Simulation summary

| Compound | Symmetry | System | Theory | Remark | Result | measured |
|---|---|---|---|---|---|---|
| trigonal CsHf2N3 | P-3m1 | - | HSE06 hybrid DFT | - | computed minimum direct band gap 2.82 eV; computed band gap including spin-orbit coupling 2.00 eV | - |
| trigonal Zr9C6As4 | P-3m1 | - | r2SCAN meta-GGA | - | mean atomic volume 16 A^3/atom | - |
| TiSi2O6 | C2/c | (110) surface | r2SCAN meta-GGA | - | valence band maximum below the vacuum level 7.8 eV | - |
| LiF | Fm-3m | gap: HSE06, wavelength: 589, thickness: 500 | r2SCAN+rVV10 with independent particles and HSE06's gap, at long wavelengths | - | index of refraction n(λ → ∞) at the independent-particle level 1.39; static birefringence Δn (IPA) 0.000 | refractive index 1.392 (single crystal, visible) |
| rhombohedral RbNbSe2 | R3m | - | r2SCAN+rVV10 | - | formation energy of the most stable exchange antisite pair 6.82 eV | - |
| (001)-oriented monoclinic YThSi2 surface | C2/c | - | RPBE | - | RPBE molecular adsorption energy of N2 -0.64 eV | - |
| Ba3IrC | Pmmm | - | r2SCAN meta-GGA | - | E_form -0.2 eV/atom | - |
| YInAl2O6 | Pmc21 | (201) surface | r2SCAN meta-GGA | - | surface energy per unit area 1.7 J m-2 | - |
| tetragonal Cu4Ga3OsTe8 | P-4 | - | r2SCAN meta-GGA | - | theoretical density 6.46 g/cm^3; energy above the convex hull of competing phases 137 meV atom⁻¹; cohesive energy of the solid 3.30 eV/atom; DOS at the Fermi level 0.16 per eV per atom | - |
| triclinic Hf4Zr16O37S | P1 | compare: mixture | LDA against the same mixture relaxed again | - | formation energy with respect to competing phases (LDA) 100 meV atom⁻¹ | - |
| Al2CS | Pna21 | - | G0W0@r2SCAN | - | offset of the lowest direct bandgap above the fundamental bandgap in one-shot GW before excitonic corrections 0.00 eV | - |
| hexagonal LiGaNb2O4 | P63/mmc | - | HSE06 hybrid DFT | - | E_form -2.2 eV/atom | - |
| tetragonal CdZn15Ge15Sb32Po | P-4 | - | HSEsol | - | mean atomic volume 28 A^3/atom | - |
| LaNi2As2 | P4/nmm | - | r2SCAN meta-GGA | - | shear modulus G 58 GPa; Young's modulus of elasticity 151 GPa | - |
| Mg3Ni2Sn | Fd-3m | (100) surface | r2SCAN meta-GGA | on the second side of (100), next to Ni, at a higher saddle than the lowest, with the bond at 1.34 Å | energy of the H2 dissociation transition state with the r2SCAN functional -0.24 eV | - |
| tetragonal Y2Au2In | P4/mbm | - | r2SCAN meta-GGA | - | E_form -0.9 eV/atom | - |